DFT results

At the LAK on r²SCAN geometries level, an O atom (bonded to 2 Ga and 1 Zn; 3.95 Å from the defect) at an O vacancy holding two H (charge +2; as one H on metal and a hydroxyl; the missing O was bonded to 1 In, 1 Ga and 2 Zn; nearest metals Ga at 1.8 Å, In at 2.1 Å, Zn at 2.4 Å, Zn at 2.5 Å and In at 3.5 Å) in amorphous InGaZnO4 (cooled at 270 K/ps) (remark: such values missed their lab check; a learned potential made the glass) shows a ¹⁷O quadrupolar coupling constant C_Q of -3.64 MHz.
At the r²SCAN level, Sb substituting for Co in fluorite-type CoSi2 (remark: not checked against measurements) shows a defect relaxation volume of 20.7 Å3, a slope of the defect formation energy versus biaxial strain in the (001) plane (tensile positive) of -204 meV/% and a strain coefficient of the formation energy for uniaxial stress along [100], tension positive of -64 meV/%.